Within CHGNet 0.3.0+D3(BJ) (machine-learned potential), I4PbZn in P3m1 (under biaxial strain of +2.4% in the (0001) plane, other dimensions fixed) is found to have a ΔE vs. the undeformed cell of 5.662 meV atom⁻¹ and a mean in-plane stress σ∥ (positive = tensile) of 1.065 GPa. Within PW91, ordered Ga0.75Al0.25P in Pmm2 (+1.12% [100]/[010] shear strain) is found to have a ΔE vs. the undeformed cell of 0.285 meV atom⁻¹ and a shear stress of 0.385 GPa. GeNiPtSi in Pmn2_1 (uniaxial strain ε = -1.5% along [010]) was studied in MACE-MPA-0 (machine-learned potential), where its ΔE vs. the undeformed cell equals 1.063 meV atom⁻¹ and its applied uniaxial stress (σ > 0 for tension) equals -1.608 GPa. FePt3 in P4/mmm (biaxial ε∥ = +1.5%, (001) plane) was studied in SevenNet-l3i5 (machine-learned potential), where its ΔE vs. the undeformed cell equals 6.463 meV atom⁻¹ and its mean in-plane stress σ∥ (positive = tensile) equals 4.447 GPa. ordered Sn0.25Ge0.625Si0.125 in Pm (uniaxial strain ε = +3% along [100]) was studied in DFT-PBE, where its ΔE vs. the undeformed cell equals 6.376 meV atom⁻¹ and its applied uniaxial stress (σ > 0 for tension) equals 2.535 GPa. Mo5Ta in Cmmm (biaxial ε∥ = +2%, (001) plane) was studied in MACE-MPA-0 (machine-learned potential), where its ΔE vs. the undeformed cell equals 22.27 meV atom⁻¹ and its mean in-plane stress σ∥ (positive = tensile) equals 10.64 GPa. Within PET-OMAD-S (machine-learned potential), GaMgO4Sc in R3m (under biaxial strain of +1.6% in the (0001) plane, other dimensions fixed) is found to have a ΔE vs. the undeformed cell of 6.699 meV atom⁻¹ and a mean in-plane stress σ∥ (positive = tensile) of 5.740 GPa. Within LAK, Pb3S4Sn in P4/mmm (biaxial ε∥ = +1.6%, (110) plane) is found to have a ΔE vs. the undeformed cell of 5.536 meV atom⁻¹ and a mean in-plane stress σ∥ (positive = tensile) of 1.922 GPa. Within MACE-MPA-0 (machine-learned potential), Cu3Au-type MnNi3 (uniaxial strain ε = -2% along [111]) is found to have a ΔE vs. the undeformed cell of 4.541 meV atom⁻¹ and an applied uniaxial stress (σ > 0 for tension) of -6.396 GPa. Al2PAs in R3m (-2.4% biaxial strain in the (0001) plane) was studied in DFT-r2SCAN, where its ΔE vs. the undeformed cell equals 15.27 meV atom⁻¹ and its mean in-plane stress σ∥ (positive = tensile) equals -4.820 GPa. BaO6SrTi2 in P4mm (under biaxial strain of +2% in the (110) plane, other dimensions fixed) was studied in DFT-PBEsol, where its ΔE vs. the undeformed cell equals 9.484 meV atom⁻¹ and its mean in-plane stress σ∥ (positive = tensile) equals 6.028 GPa. Within PET-OMat-S (machine-learned potential), In3As2Sb in P3m1 (+1.2% shear strain between [1-100] and [0001]) is found to have a ΔE vs. the undeformed cell of 0.279 meV atom⁻¹ and a shear stress of 0.225 GPa.